DFT results

transition-state theory on rev-vdW-DF2//r2SCAN+rVV10 predicts that the reaction Ru(tmm)(CO)3 → Ru(tmm)(CO)2* + CO (Ru(tmm)(CO)3 = tricarbonyl(trimethylenemethane)ruthenium) at a full inhibitor layer of 2,2,6,6-tetramethyl-3,5-heptanedione (enol) (bound by Hthd + OH* → C11H19O2* + H2O; 1.4 per nm²) on amorphous SiO2 with 4.1 OH per nm² (1.45 nm² cell, gas at 10 Pa) (remark: not checked against measurements; an unconfirmed saddle; one patch of a glass that a learned potential made; the reference layer relaxed to a lower form; the separated products may be too high; the slab has a lower form; with estimated vibrations) has a log10 of the net rate per site in s⁻¹ at 150 °C, ignoring competing reactions of -24.8, a log10 of the net rate per site in s⁻¹ at 250 °C, ignoring competing reactions of -20.4 and a log10 of the net rate per site in s⁻¹ at 350 °C, ignoring competing reactions of -17.4.

transition-state theory on r2SCAN+rVV10 gives the reaction O-H* + MoCp2H2 → O-MoH2(C5H5)* + CpH (MoCp2H2 = bis(cyclopentadienyl)dihydridomolybdenum) at a full inhibitor layer of (dimethylamino)trimethylsilane (bound by SiMe3(NMe2) + H* → SiC3H9* + C2H7N; 2.7 per nm²) on a-Al<sub>2</sub>O<sub>3</sub> with an OH site density of 7.2 sites/nm² (A = 1.11 nm², P = 10 Pa) (remark: not checked against measurements; from a constrained structure, not a true saddle; one patch of a glass that a learned potential made; the final products' energy is unknown; the slab has a lower form; with estimated vibrations) a log10 of the net rate per site in s⁻¹ at 150 °C, ignoring competing reactions of -47.0, a log10 of the net rate per site in s⁻¹ at 250 °C, ignoring competing reactions of -38.2 and a log10 of the net rate per site in s⁻¹ at 350 °C, ignoring competing reactions of -32.2.

transition-state theory on HSE06-D3(BJ)//r2SCAN+rVV10 gives the reaction C3H9OSi* + H* → C3H10OSi at a full inhibitor layer of chlorotrimethylsilane (bound by SiMe3Cl + H* → SiC3H9* + HCl; 2.5 per nm²) on a-HfO<sub>2</sub> with an OH site density of 6.7 sites/nm² (supercell area of 1.19 nm²) (remark: r2SCAN+rVV10 missed its lab check on layers' densities and losses; one patch of a glass that a learned potential made) a log10 of the net rate per site in s⁻¹ at 150 °C, ignoring competing reactions of -8.2, a log10 of the net rate per site in s⁻¹ at 250 °C, ignoring competing reactions of -3.1, a log10 of the net rate per site in s⁻¹ at 350 °C, ignoring competing reactions of 0.2 and a log10 of the net rate per site in s⁻¹ at 450 °C, ignoring competing reactions of 2.7.

transition-state theory on optB88-vdW//r2SCAN+rVV10 gives the reaction [C6H17NSi2]H* + Hf(NMe2)4 → [C6H17NSi2]Hf(NMe2)3* + HNMe2 (Hf(NMe2)4 = tetrakis(dimethylamido)hafnium) at a full inhibitor layer of hexamethyldisilazane (bound by SiMe3(NHSiMe3) → Si2C6H18N* + ½ H2; 1.9 per nm²) on bare Ru(0001) (1.57 nm² cell, gas at 10 Pa) (remark: not checked against measurements; other bonds change too; with estimated vibrations) a log10 of the net rate per site in s⁻¹ at 150 °C, ignoring competing reactions of -2.3, a log10 of the net rate per site in s⁻¹ at 250 °C, ignoring competing reactions of -3.2 and a log10 of the net rate per site in s⁻¹ at 350 °C, ignoring competing reactions of -3.7.

transition-state theory on rev-vdW-DF2//r2SCAN+rVV10 gives the reaction [CH3O3S]* + MoCl5 → Cl* + [CH3O3S]MoCl4 at a full inhibitor layer of methanesulfonic acid (bound by MeSO3H + NH2* → CH3SO3* + NH3; 3.4 per nm²) on a-Si<sub>3</sub>N<sub>4</sub> with 4.3 NH<sub>2</sub>/nm² and 4.3 NH/nm² (A = 1.16 nm², P = 10 Pa) (remark: not checked against measurements; its edge-sharing tetrahedra may be unusually reactive; one patch of a glass that a learned potential made; the slab has a lower form; with estimated vibrations) a log10 of the net rate per site in s⁻¹ at 250 °C, ignoring competing reactions of -16.9, a log10 of the net rate per site in s⁻¹ at 400 °C, ignoring competing reactions of -13.6 and a log10 of the net rate per site in s⁻¹ at 550 °C, ignoring competing reactions of -11.5.

transition-state theory on ωB97M-V//r2SCAN+rVV10 predicts that the reaction AcOH → C2H3O2* + H* (AcOH = acetic acid) on AlN(0001) with a mixed 3:1 NH<sub>2</sub>:NH<sub>3</sub> termination, one group on every top Al atom (A = 1.00 nm², P = 10 Pa) (remark: r2SCAN+rVV10 missed its lab check on sticking probabilities; the polar slab has an unscreened field; the product can fall back, so it assumes a further step that takes 1 s) has a log10 of the net rate per site in s⁻¹ at 150 °C, ignoring competing reactions of -4.9, a log10 of the net rate per site in s⁻¹ at 250 °C, ignoring competing reactions of -6.4, a log10 of the net rate per site in s⁻¹ at 350 °C, ignoring competing reactions of -7.5 and a log10 of the net rate per site in s⁻¹ at 450 °C, ignoring competing reactions of -8.2.

transition-state theory on rev-vdW-DF2//r2SCAN+rVV10 predicts that the reaction Mo(CO)6 → Mo(CO)6* (between the inhibitors) at a full inhibitor layer of 2,2,6,6-tetramethyl-3,5-heptanedione (enol) (bound by Hthd → C11H19O2* + ½ H2; 1.3 per nm²) on pristine W(110) (A = 1.48 nm², P = 10 Pa) (remark: not checked against measurements; from a constrained structure, not a true saddle; its electronic state is in doubt; the top may be a constrained point on the way into the layer; with estimated vibrations) has a log10 of the net rate per site in s⁻¹ at 150 °C, ignoring competing reactions of -13.2, a log10 of the net rate per site in s⁻¹ at 250 °C, ignoring competing reactions of -11.1 and a log10 of the net rate per site in s⁻¹ at 350 °C, ignoring competing reactions of -9.6.

transition-state theory on r2SCAN+rVV10 gives the reaction O-H* + Hf(MeCp)2Me2 → O-Hf(MeCp)2Me* + CH4 (Hf(MeCp)2Me2 = dimethylbis(methylcyclopentadienyl)hafnium) on hydroxylated m-ZrO<sub>2</sub>(-111) with 4.5 × 10¹⁴ bridging OH/cm² (A = 1.33 nm², P = 10 Pa) (remark: this method missed its lab check on sticking probabilities; a lower path may exist) a log10 of the net rate per site in s⁻¹ at 150 °C, ignoring competing reactions of 4.1, a log10 of the net rate per site in s⁻¹ at 250 °C, ignoring competing reactions of 3.5, a log10 of the net rate per site in s⁻¹ at 350 °C, ignoring competing reactions of 2.7 and a log10 of the net rate per site in s⁻¹ at 450 °C, ignoring competing reactions of 2.0.

transition-state theory on optB88-vdW//r2SCAN+rVV10 predicts that the reaction [CH3S]* + Ru(tmm)(CO)3 → [CH3S]Ru(tmm)(CO)2* + CO (Ru(tmm)(CO)3 = tricarbonyl(trimethylenemethane)ruthenium) at a full inhibitor layer of methanethiol (bound by MeSH → CH3S* + ½ H2; 6.2 per nm²) on TiN(100) (clean surface) (A = 1.78 nm², P = 10 Pa) (remark: not checked against measurements; an unconfirmed saddle; its electronic state is in doubt; with estimated vibrations) has a log10 of the net rate per site in s⁻¹ at 150 °C, ignoring competing reactions of -17.6, a log10 of the net rate per site in s⁻¹ at 250 °C, ignoring competing reactions of -14.7 and a log10 of the net rate per site in s⁻¹ at 350 °C, ignoring competing reactions of -12.7.

transition-state theory on r2SCAN+rVV10 predicts that the reaction Ru(EtCp)2 → C14H17Ru* + H* (by C-H scission; Ru(EtCp)2 = bis(ethylcyclopentadienyl)ruthenium) at a full inhibitor layer of acetic acid (bound by AcOH → C2H3O* + O* + ½ H2; 3.9 per nm²) on pristine Mo(110) (A = 1.54 nm², P = 10 Pa) (remark: not checked against measurements; assumes that the H is carried off; with estimated vibrations) has a log10 of the net rate per site in s⁻¹ at 150 °C, ignoring competing reactions of -6.8, a log10 of the net rate per site in s⁻¹ at 250 °C, ignoring competing reactions of -5.8 and a log10 of the net rate per site in s⁻¹ at 350 °C, ignoring competing reactions of -5.1.

transition-state theory on r2SCAN+rVV10 gives the reaction Si3H8 → SiH(SiH3)2* + H* (opening one of the surface's Si-Si bonds) on H/Si(100)-(2×1) at one H per dimer atom (A = 1.18 nm², P = 10 Pa) (remark: this method missed its lab check on sticking probabilities; with estimated vibrations) a log10 of the net rate per site in s⁻¹ at 150 °C, ignoring competing reactions of -22.8, a log10 of the net rate per site in s⁻¹ at 250 °C, ignoring competing reactions of -18.4, a log10 of the net rate per site in s⁻¹ at 350 °C, ignoring competing reactions of -15.3 and a log10 of the net rate per site in s⁻¹ at 450 °C, ignoring competing reactions of -13.1.

transition-state theory on rev-vdW-DF2//r2SCAN+rVV10 predicts that the reaction HfCp(NMe2)3 → C11H22HfN3* + H* (by C-H scission; HfCp(NMe2)3 = (cyclopentadienyl)tris(dimethylamido)hafnium) at a full inhibitor layer of ethanol (bound by EtOH → C2H5O* + ½ H2; 4.7 per nm²) on pristine Cu(111) (A = 1.48 nm², P = 10 Pa) (remark: not checked against measurements; a product has no bond to the surface, and might desorb; assumes that the H is carried off; the inhibitors move aside, over an unknown barrier; with estimated vibrations) has a log10 of the net rate per site in s⁻¹ at 150 °C, ignoring competing reactions of -12.0, a log10 of the net rate per site in s⁻¹ at 250 °C, ignoring competing reactions of -10.2 and a log10 of the net rate per site in s⁻¹ at 350 °C, ignoring competing reactions of -9.0.